Crystal; Space group; Case; Theory; Calculated band gap [eV]; measured
MoSeTe; Cm, no. 8; two-dimensional (2D) nanosheet, layer number N = 1; HSE06@PBE; 1.7; -
Nb2O5; Cmmm, no. 65; -; GGA-PBE; 1.6; Nb2O5 (U3O8 type): band gap 3.3 eV